Simulation summary

Crystal & System & Functional & Remark & Result \\
\hline
free-standing HfO2 slab (parent phase: antipolar orthorhombic Pbca, orientation: (011), cation layers: 3) & 10.0 x 5.2 x 5.0 Å reference cell for hkl, uncovered surfaces & HSE06 on r2SCAN+rVV10 geometries & not checked against measurements; the film left that phase as it relaxed, and what it became depends on the search & excess energy per surface area (mean of both faces, relative to the crystal) 1.243 J/m²; energy relative to the bulk monoclinic (P21/c) phase 993.6 meV per cation; magnitude of the difference between its faces' vacuum levels 0.00 eV \\
substrate-free ZrO2 film with a thickness of 2 cation layers, cut parallel to the (100) plane of the polar Pca21 crystal & polar c axis, bare surfaces & LDA on r2SCAN+rVV10 geometries & not checked against measurements; the film left that phase as it relaxed, and what it became depends on the search & excess energy per surface area (mean of both faces, relative to the crystal) 1.548 J/m²; energy relative to the bulk monoclinic (P21/c) phase 1283.8 meV per cation; magnitude of the difference between its faces' vacuum levels 0.00 eV \\
a free-standing (011) film of 8 cation layers cut from polar orthorhombic (Pca21) Hf0.5Zr0.5O2 & polar axis c, Hf and Zr in alternate planes, 1×2 cell, with 1 × (OH⁻ added on the positive face and H⁺ added on the negative face) per 75 Å² cell & r2SCAN on r2SCAN+rVV10 geometries & not checked against measurements; includes the effect of the field from its faces' net charge & excess energy per surface area (mean of both faces, relative to the crystal and free H2O at 0 K) 1.444 J/m²; energy relative to the bulk monoclinic (P21/c) phase and free H2O at 0 K 476.8 meV per cation \\